{"compound": "wurtzite GaN", "space_group": "P63mc", "system": "Mn on Ga's site next to Si on Ga's site, charge +1, spin 2, about Cs symmetry, nucleus: Ga with 4 N at 1.93 to 1.95 Å, 3.23 Å from the atom with the most spin, mean of 2 alike", "method": "PBEsol on HSE06 geometries", "quadrupole coupling eQVzz/h of ⁶⁹Ga [MHz]": -2.54, "net spin on the atom (in its Voronoi cell) [electrons]": 0.016}